Computed values

r2SCAN gives Mg7WO8(O2)4 [P1] a modulus of rigidity of 76 GPa and an E of 190 GPa.

r²SCAN+rVV10 gives CuSn15Te16 [R3m] a modulus of rigidity of 19 GPa and an E of 49 GPa.

r²SCAN+rVV10 predicts that Cs3GaSe3 [P2_1/c] has a modulus of rigidity of 7 GPa and an E of 19 GPa.

r2SCAN predicts that ilmenite-type TiSnO3 has a modulus of rigidity of 24 GPa and an E of 57 GPa.

PBEsol gives HfTa5Mo6 [Immm] a modulus of rigidity of 75 GPa and an E of 202 GPa.

r2SCAN gives Ta4Nb4Ru [I4/mmm] a modulus of rigidity of 52 GPa and an E of 143 GPa.

r2SCAN gives Ni2FeO4 [Fd-3m] a modulus of rigidity of 59 GPa and an E of 163 GPa.

r²SCAN+U+rVV10 predicts that La4SnO8 [C2/m] has a modulus of rigidity of 46 GPa and an E of 122 GPa.

r2SCAN gives layered perovskite K2La2Ti3O10 a modulus of rigidity of 60 GPa and an E of 154 GPa.

r2SCAN predicts that YMgO [Cmce] has a modulus of rigidity of 22 GPa and an E of 59 GPa.

r2SCAN gives Li3RhH4 [Cmcm] a modulus of rigidity of 26 GPa and an E of 65 GPa.

r2SCAN predicts that TlCu3S3 [Pm-3n] has a modulus of rigidity of 9 GPa and an E of 25 GPa.

r2SCAN gives HfVMo [Imma] a modulus of rigidity of 53 GPa and an E of 146 GPa.

PBEsol gives NbNiGe [Pnma] a modulus of rigidity of 81 GPa and an E of 214 GPa.

r²SCAN+rVV10 predicts that TlScZrSe5 [Cmcm] has a modulus of rigidity of 19 GPa and an E of 50 GPa.

PBEsol predicts that InGe2Sb [I-42d] has a modulus of rigidity of 26 GPa and an E of 66 GPa.

r²SCAN+rVV10 predicts that arsenopyrite (FeAsS) has a modulus of rigidity of 133 GPa and an E of 312 GPa.

r2SCAN predicts that MnFe3Si8 [P4/mmm] has a modulus of rigidity of 125 GPa and an E of 307 GPa.

r2SCAN gives Ir3Zn [R-3m] a modulus of rigidity of 130 GPa and an E of 340 GPa.

r2SCAN gives L12 MnNi3 [Pm-3m] a modulus of rigidity of 100 GPa and an E of 254 GPa.

r2SCAN gives Ni2Pd [I4/mmm] a modulus of rigidity of 81 GPa and an E of 214 GPa.

r²SCAN+rVV10 gives A15 Nb3Te a modulus of rigidity of 96 GPa and an E of 245 GPa.

r2SCAN gives Ti3SbN [Pm-3m] a modulus of rigidity of 74 GPa and an E of 192 GPa.

r2SCAN predicts that CaZn2AlSi [Imm2] has a modulus of rigidity of 58 GPa and an E of 137 GPa.